RPBE on r2SCAN geometries run on Ti2AlC (P63/mmc), W on Ti's site (remark: not checked against measurements) finished: solution energy of W relative to bulk W and bulk Ti = 0.65 eV
r2SCAN+rVV10 run on a shorted capacitor of tetragonal (P4mm) KNbO3 (001) between Rh-ended RhAl(001) electrodes, 16 cation planes thick, ending in NbO2 below and KO above, CsCl-type RhAl strained to fit the film, abrupt single-domain model, polarized toward the top interface (remark: not checked against measurements; the electrode is strained by up to 5.6%; carriers spilled into the film in r2SCAN+rVV10, so barriers and fields reflect a pinned band edge, not the interface) finished: out-of-plane polarisation P⊥ (film-centre structure, zero field) = 35.9 μC/cm²
HSE06 on r2SCAN geometries run on amorphous indium-zinc oxide (1:5 In:Zn), Zn atom (bonded to 5 O at 2.00 to 2.10 Å), defect-free, quenched sample 5 (remark: such values missed their lab check; a learned potential made the glass) finished: ⁶⁷Zn quadrupolar coupling constant C_Q = 7.0 MHz
DFT-PBEsol run on polar o-Hf0.5Zr0.5O2 with 3.12% of the cations replaced by Ba and 1.56% of the O sites left vacant as compensation, (001) film at +1% biaxial strain, one quasi-random Zr16Hf15BaO63 cell, uniform polarization reversal with the polar and spacer layers swapping roles (remark: the same calculation in r2SCAN+rVV10 missed its lab check; real films switch at far lower fields) finished: ideal coercive field from the steepest point of the switching energy profile, forward = 17.0 MV/cm, backward-switching intrinsic Ec, from the steepest gradient of the energy–polarization path = 9.7 MV/cm